HSE06-D3(BJ)//r2SCAN+rVV10 run on amorphous SiO2 surface bearing 4.1 OH per square nanometre, etch step (*O)SiF3 + HF(g) → *OH + SiF4(g) (HF breaking the last Si-O back bond; once the site has reacted with 2 HF), bonded neighbors of one Si in the initial state: F (1.57 Å), F (1.57 Å), F (1.57 Å), O (1.59 Å), lateral cell area 1.45 nm² (remark: not checked against measurements; one patch of a glass that a learned potential made; one site of one small amorphous model; the surface is metastable, as it has a lower form) finished: adsorption energy before reaction (negative if bound) = -0.73 eV, reaction energy (from the separated reactants to the separated products) = 0.12 eV, reaction energy (from the separated reactants to the separated products, at the best site found) = -0.02 eV, reaction energy (from the separated reactants to the adsorbed products, before desorption) = -0.21 eV
rev-vdW-DF2//r2SCAN+rVV10 run on Si(001)-(2×1):H with a single Ge atom directly beneath the reaction site, reaction Ge2H6(g) + H* → GeH3* + GeH4(g) (exchange with a surface group; the molecule's Ge atom gives one of its own H atoms to the leaving group, and takes the surface's) at a surface Si atom, lateral cell area of 2.36 nm² (remark: not checked against measurements) finished: adsorption energy before reaction (negative if bound) = -0.35 eV, reaction energy (from the separated reactants to the separated products) = -0.16 eV, reaction energy (from the separated reactants to the adsorbed products, before desorption) = -0.31 eV, desorption energy of the gaseous product = 0.14 eV
rev-vdW-DF2//r2SCAN+rVV10 run on Si(111) capped by a monolayer of Cl, one on each topmost Si, etch step (*Si)3SiCl + HF(g) → (*Si)2SiClF + *SiH (HF breaking the Si-Si back bond), A = 1.15 nm² per surface cell (remark: not checked against measurements) finished: adsorption energy before reaction (negative if bound) = -0.13 eV
RPBE//r2SCAN+rVV10 run on H-Ge(111) surface with each top Ge atom singly terminated, etch step (*Ge)SiH2F + H2O(g) → *GeH + SiH2F(OH)(g) (H2O breaking the last Si-Ge back bond), 1.25 nm² slab model (remark: not checked against measurements) finished: adsorption energy before reaction (negative if bound) = 0.11 eV, reaction energy (from the separated reactants to the separated products) = -0.78 eV, reaction energy (from the separated reactants to the adsorbed products, before desorption) = -0.65 eV, desorption energy of the gaseous product = -0.13 eV